Simulation summary

Q: What does RPA@r²SCAN give for tetragonal intermetallic W2Os4GaSn (P4/mmm) (remark: doubtful: it includes the strain energy of another functional's geometry)?
A: The enthalpy of mixing ΔH_mix from the P4/mmm end members WOs2Ga and WOs2Sn is 14.81 meV atom⁻¹.